Pb₃Zn₃S₂Se₄ (Cm, monoclinic) by DFT-PBEsol → formation energy from the elements -0.48 eV atom⁻¹
Hf₄ZrS₆Se₄ (P3m1, trigonal), at 2 GPa by HSE06+D3 → calculated electronic band gap 1.13 eV
CaCoS₂O₈ (C2/m, monoclinic), +0.5% uniaxial strain along [100] by BEEF-vdW → largest single-site spin moment (m_max) 2.666 μB
HfTiIr₄Zn₂ (I4̄m2, tetragonal), +1.6% biaxial strain in the (001) plane by GAM → DOS near EF (about ±0.4 eV) 0.386 states/eV per atom
C22H24S2 (P-1), at 3 GPa by HSE06+D3 (remark: doubtful) → harmonic average of the effective mass of holes over crystal directions 1.844 m₀
Ru₂NiSn₃ (Cmmm, orthorhombic) by PET-OMat-S (machine-learned potential) → compression modulus 136 GPa
Ir₇In (Fm3̄m, cubic) by PET-OMAD-S (machine-learned potential) → formation energy from the elements 0.03 eV atom⁻¹
KRbU₂O₆ (Fm3̄m, cubic) by DFT-PBEsol → volume 15.9 Å³/atom
Ca2H3Br (P-3m1), +1.6% uniaxial strain along [0001], other dimensions held by DFT-HSE06 → average distance from each atom to its closest neighbor 2.453 angstrom, shortest H nearest-neighbour distance 2.269 angstrom, maximum first-shell H–neighbour separation r_max 2.595 angstrom
CaF₂ (Pnma, orthorhombic) by GW (G₀W₀@HSE06) → calculated electronic band gap 11.95 eV; vs experimental value: CaF2 (Fm-3m): band gap = 11.8 eV (indirect)
Li₄SiGeS₆ (Cm, monoclinic) by SOGGA → volume 19.2 Å³/atom
La₂Pd₂Cu (C2/m, monoclinic) by r²SCAN+SOC (remark: doubtful: it includes the strain energy of another functional's geometry) → formation energy from the elements -0.65 eV atom⁻¹
Hf₂ZrCo₉ (R3̄m, rhombohedral) by PET-OMat-S (machine-learned potential) → formation energy from the elements -0.29 eV atom⁻¹
La2BiSbO4Te2 (Amm2) by DFT-r2SCAN → calculated electronic band gap 0.97 eV
Mg₇Tl (P6̄m2, hexagonal) by MACE-MPA-0 (machine-learned potential) → elastic stiffness constant C44 15.01 GPa, Poisson's ratio (Hill) 0.303, polycrystalline P-wave velocity 4.068 km s⁻¹, polycrystalline transverse sound velocity 2.162 km s⁻¹, θD from elastic constants 252.4 K
Zn5Te2SSe2 (P1), P1 order with 50% unlike pairs by DFT-HSE06 → volume 24.6 Å³/atom
BaAgAlF₆ (P312, trigonal), at 6 GPa by AM05 (remark: doubtful) → harmonic average of the effective mass of holes over crystal directions 6.121 m₀
MgAuZn₂Ge (I4mm, tetragonal) by DFT-PBEsol → volume 17.4 Å³/atom
NaAlSnPbO₆ (R3, rhombohedral) by DFT-HSE06 → calculated electronic band gap 2.36 eV
TiHf₂NbO₈ (Cm, monoclinic), +1.2% uniaxial strain along [001] by DFT-r2SCAN (remark: doubtful: the average over energy may be far from the value at the Fermi level itself, and can even change the other way) → DOS near EF (about ±0.4 eV) 0.532 states/eV per atom
AgGaSe₂ (P4₂/m, tetragonal), on the lattice of AgAlSe2 by r²SCAN0 → calculated direct gap Eg,dir 4.372 eV; vs experimental value: unstrained AgGaSe2 (chalcopyrite, I-42d): band gap = 1.83 eV (300 K)
Ti₂MoNi (Fm3̄m, cubic) by RPA@r²SCAN → formation energy from the elements -0.24 eV atom⁻¹
HfCoPdIn (F-43m) by DFT (LDA) → DOS near EF (about ±0.4 eV) 0.737 states/eV per atom
CrPt₇ (Fm3̄m, cubic) by OFR2 → formation energy from the elements -0.13 eV atom⁻¹